Compound, Symmetry, Case, Method, Remark, Result
LuFeSi, "Pnma, no. 62", -, HSE06 hybrid DFT, -, formation energy -0.15 eV atom⁻¹
Fe3Co4Pd, "Pm, no. 6", +0.75% biaxial strain parallel to (001), DFT (PBEsol), -, magnetic moment 1.87 μB/atom
Co4Pt5In, "P4/mmm, no. 123", -, DFT-LDA, -, lowest q = 0 optical phonon frequency ν_opt (minus sign if imaginary) 39.67 1/cm
Ti2Te3, "R-3, no. 148", +1.5% biaxial strain parallel to (10-10), HSE06 hybrid DFT, -, volume per atom 25.1 Å^3/atom
Zn4S3Te, "R3m, no. 160", pressurized to 6 GPa, PBE0, -, calculated band-gap energy 2.01 eV
TiPt2Se3Te3, "P31m, no. 157", +1.2% biaxial strain parallel to (0001), r²SCAN+D3(BJ), -, lattice parameter a 6.623 Å; c lattice constant 5.843 Å; theoretical density 7.914 g/cm^3; average nearest-neighbour interatomic distance 2.572 Å; smallest first-neighbour distance of tellurium 2.656 Å; longest center-to-vertex distance in the Te coordination polyhedron 2.836 Å
FeCr2S4, "Fd-3m, no. 227", -, DFT (PBEsol), not the ground state, calculated band-gap energy 0.00 eV
BaMgZn2, "R3m, no. 160", -, r2SCAN meta-GGA, -, electronic DOS in a window of about ±0.2 eV centered on the Fermi energy 0.697 states/eV per atom; average electron speed at the Fermi level 4.120 10⁵ m/s
anti-K2NiF4-type K4OBr2, -, uniaxial strain ε = +1% along [110], r2SCAN meta-GGA, doubtful, direction-averaged hole mass m_h (harmonic mean) 1.613 m0
Cu4Si, "I4/m, no. 87", uniaxial strain ε = -0.5% along [110], r²SCAN+D3(BJ)-ATM, -, calculated band-gap energy 0.00 eV
Ag4In4Se5S3, "P1, no. 1", +2% biaxial strain parallel to (001), PET-OMat-S (machine-learned potential), -, strain energy per atom 4.487 meV atom⁻¹; mean in-plane stress σ_∥ (positive = tensile) 1.319 GPa
γ′-Pt3Al, -, -1% biaxial strain parallel to (111), MEAM (force field), -, strain energy per atom 3.578 meV atom⁻¹; mean in-plane stress σ_∥ (positive = tensile) -4.050 GPa
TlInCdGeSe4, I222, -, PET-MAD-S 1.6 (machine-learned potential), -, volume per atom 27.5 Å^3/atom
Ba3ZnAs2O, "P4/mmm, no. 123", pressurized to 1 GPa, r2SCAN meta-GGA, -, lattice parameter a 4.614 Å; c lattice constant 10.64 Å; theoretical density 4.716 g/cm^3; average nearest-neighbour interatomic distance 2.521 Å; smallest first-neighbour distance of arsenic 2.264 Å; longest center-to-vertex distance in the As coordination polyhedron 2.264 Å
Ti7Cu, "I4/mmm, no. 139", -, r2SCAN meta-GGA, -, formation energy 0.04 eV atom⁻¹
In6AlAs2Sb5, Cm, -, DFT (PBEsol), -, formation energy -0.12 eV atom⁻¹
Sn5ZnSe3Te3, P3m1, -, HSE06 hybrid DFT, -, calculated band-gap energy 0.00 eV
TiMoNbO6, P-31c, -, DFT (PBEsol), not the ground state, largest atomic spin magnetic moment 1.646 μ_B
Hf5Au, "C2/m, no. 12", -, PET-MAD-S 1.6 (machine-learned potential), -, volume per atom 21.3 Å^3/atom
SrPdSb, "P6_3/mmc, no. 194", -, PET-OMat-S (machine-learned potential), without LO-TO splitting, ω_max(Γ) 183 1/cm
RbAuF6, "R-3m, no. 166", -, optB88-vdW, -, calculated smallest direct gap 1.746 eV
FeNi2Ga, "I4/mmm, no. 139", with the lattice vectors of FePt2Ga, v2-sregTM, -, electronic DOS in a window of about ±0.2 eV centered on the Fermi energy 1.069 states/eV per atom; average electron speed at the Fermi level 2.544 10⁵ m/s; spin polarization near E_F -62.88 %; largest atomic spin magnetic moment 3.055 μ_B
TaVGe, "Imma, no. 74", -, PET-OMat-S (machine-learned potential), -, formation energy -0.26 eV atom⁻¹
RbKTe5, "Cm, no. 8", -, HSE06 hybrid DFT, doubtful: it includes the strain energy of another functional's geometry, formation energy -0.57 eV atom⁻¹